CuO6RhSr2 [I4/m, No. 87] by r2SCAN meta-GGA => ε2 at 3 eV excluding the intraband (Drude) term 4.8, ε2 at 5 eV excluding the intraband (Drude) term 2.1
C2STi4Zn [P-6m2, No. 187] by r2SCAN meta-GGA => ε2 at 0.5 eV excluding the intraband (Drude) term 47, ε2 at 0.75 eV excluding the intraband (Drude) term 41, ε2 at 1 eV excluding the intraband (Drude) term 34, ε2 at 1.25 eV excluding the intraband (Drude) term 25, ε2 at 1.5 eV excluding the intraband (Drude) term 18, ε2 at 2 eV excluding the intraband (Drude) term 15
Nb14RhW [Cmmm, No. 65] by r2SCAN meta-GGA => ε2 at 3 eV excluding the intraband (Drude) term 19, ε2 at 5 eV excluding the intraband (Drude) term 19
InLaYZn [F-43m, No. 216] by r2SCAN meta-GGA => ε2 at 3 eV excluding the intraband (Drude) term 12, ε2 at 5 eV excluding the intraband (Drude) term 5.3
Al2Pt8Zn [C2/m, No. 12] by r2SCAN meta-GGA => ε2 at 3 eV excluding the intraband (Drude) term 13, ε2 at 5 eV excluding the intraband (Drude) term 6.0
HfRhSi2 [Cmcm, No. 63] by r2SCAN meta-GGA => ε2 at 0.5 eV excluding the intraband (Drude) term 61, ε2 at 0.75 eV excluding the intraband (Drude) term 38, ε2 at 1 eV excluding the intraband (Drude) term 24, ε2 at 1.25 eV excluding the intraband (Drude) term 25, ε2 at 1.5 eV excluding the intraband (Drude) term 22, ε2 at 2 eV excluding the intraband (Drude) term 16
CoSbTe [Pmn21] by r2SCAN meta-GGA => ε2 at 3 eV excluding the intraband (Drude) term 24, ε2 at 5 eV excluding the intraband (Drude) term 8.4
Cu2Ni9Zn [P4/mmm, No. 123] by r2SCAN meta-GGA => ε2 at 0.5 eV excluding the intraband (Drude) term 68, ε2 at 0.75 eV excluding the intraband (Drude) term 63, ε2 at 1 eV excluding the intraband (Drude) term 38, ε2 at 1.25 eV excluding the intraband (Drude) term 28, ε2 at 1.5 eV excluding the intraband (Drude) term 21, ε2 at 2 eV excluding the intraband (Drude) term 16
B4ReY [Pbam, No. 55] by r2SCAN meta-GGA => ε2 at 0.5 eV excluding the intraband (Drude) term 56, ε2 at 0.75 eV excluding the intraband (Drude) term 19, ε2 at 1 eV excluding the intraband (Drude) term 11, ε2 at 1.25 eV excluding the intraband (Drude) term 16, ε2 at 1.5 eV excluding the intraband (Drude) term 17, ε2 at 2 eV excluding the intraband (Drude) term 15
AgAlLi [P3m1, No. 156] by r2SCAN meta-GGA => ε2 at 3 eV excluding the intraband (Drude) term 16, ε2 at 5 eV excluding the intraband (Drude) term 3.1
AgGa2Mg [I4/mmm, No. 139] by r2SCAN meta-GGA => ε2 at 3 eV excluding the intraband (Drude) term 7.4, ε2 at 5 eV excluding the intraband (Drude) term 2.4
Ge3O2Sc4Y2 [I4/mmm, No. 139] by r2SCAN meta-GGA => ε2 at 3 eV excluding the intraband (Drude) term 10, ε2 at 5 eV excluding the intraband (Drude) term 8.4
AuSnSe4 [C2/m] by r2SCAN+rVV10 => ε2 at 0.5 eV excluding the intraband (Drude) term 28, ε2 at 0.75 eV excluding the intraband (Drude) term 18, ε2 at 1 eV excluding the intraband (Drude) term 15, ε2 at 1.25 eV excluding the intraband (Drude) term 17, ε2 at 1.5 eV excluding the intraband (Drude) term 18, ε2 at 2 eV excluding the intraband (Drude) term 16
Ag2Au8In3 [C2/m, No. 12] by r2SCAN meta-GGA => ε2 at 3 eV excluding the intraband (Drude) term 6.8, ε2 at 5 eV excluding the intraband (Drude) term 4.3
BiPd2Sr [R-3m, No. 166] by r2SCAN+rVV10 => ε2 at 0.5 eV excluding the intraband (Drude) term 19, ε2 at 0.75 eV excluding the intraband (Drude) term 10, ε2 at 1 eV excluding the intraband (Drude) term 21, ε2 at 1.25 eV excluding the intraband (Drude) term 19, ε2 at 1.5 eV excluding the intraband (Drude) term 16, ε2 at 2 eV excluding the intraband (Drude) term 11
Hf2NiRh5 [Pbam] by r2SCAN meta-GGA => ε2 at 0.5 eV excluding the intraband (Drude) term 45, ε2 at 0.75 eV excluding the intraband (Drude) term 49, ε2 at 1 eV excluding the intraband (Drude) term 48, ε2 at 1.25 eV excluding the intraband (Drude) term 42, ε2 at 1.5 eV excluding the intraband (Drude) term 31, ε2 at 2 eV excluding the intraband (Drude) term 13
ordered Ba0.5Sr0.5F [R-3m, No. 166] by r2SCAN meta-GGA => ε2 at 0.5 eV excluding the intraband (Drude) term 30, ε2 at 0.75 eV excluding the intraband (Drude) term 13, ε2 at 1 eV excluding the intraband (Drude) term 7.3, ε2 at 1.25 eV excluding the intraband (Drude) term 6.9, ε2 at 1.5 eV excluding the intraband (Drude) term 5.2, ε2 at 2 eV excluding the intraband (Drude) term 3.4
AlFe4Nb [F-43m, No. 216] by r2SCAN meta-GGA => ε2 at 0.5 eV excluding the intraband (Drude) term 64, ε2 at 0.75 eV excluding the intraband (Drude) term 60, ε2 at 1 eV excluding the intraband (Drude) term 40, ε2 at 1.25 eV excluding the intraband (Drude) term 40, ε2 at 1.5 eV excluding the intraband (Drude) term 34, ε2 at 2 eV excluding the intraband (Drude) term 22
Pd8SnGe2 [C2/m] by r2SCAN meta-GGA => ε2 at 3 eV excluding the intraband (Drude) term 9.8, ε2 at 5 eV excluding the intraband (Drude) term 6.5
Ba2CuAu3Al4 [P-4m2] by r2SCAN meta-GGA => ε2 at 0.5 eV excluding the intraband (Drude) term 86, ε2 at 0.75 eV excluding the intraband (Drude) term 43, ε2 at 1 eV excluding the intraband (Drude) term 32, ε2 at 1.25 eV excluding the intraband (Drude) term 31, ε2 at 1.5 eV excluding the intraband (Drude) term 26, ε2 at 2 eV excluding the intraband (Drude) term 16
As2Mn2Yb [P-3m1, No. 164] by r2SCAN meta-GGA => ε2 at 0.5 eV excluding the intraband (Drude) term 14, ε2 at 0.75 eV excluding the intraband (Drude) term 11, ε2 at 1 eV excluding the intraband (Drude) term 6.5, ε2 at 1.25 eV excluding the intraband (Drude) term 5.9, ε2 at 1.5 eV excluding the intraband (Drude) term 6.0, ε2 at 2 eV excluding the intraband (Drude) term 6.8
YNiAl3 [Pnma] by r2SCAN meta-GGA => ε2 at 3 eV excluding the intraband (Drude) term 17, ε2 at 5 eV excluding the intraband (Drude) term 9.3
MnNi4Zr [F-43m, No. 216] by r2SCAN meta-GGA => ε2 at 0.5 eV excluding the intraband (Drude) term 59, ε2 at 0.75 eV excluding the intraband (Drude) term 59, ε2 at 1 eV excluding the intraband (Drude) term 58, ε2 at 1.25 eV excluding the intraband (Drude) term 51, ε2 at 1.5 eV excluding the intraband (Drude) term 49, ε2 at 2 eV excluding the intraband (Drude) term 21
CuInRh2 [Fm-3m, No. 225] by r2SCAN meta-GGA => ε2 at 3 eV excluding the intraband (Drude) term 10, ε2 at 5 eV excluding the intraband (Drude) term 4.6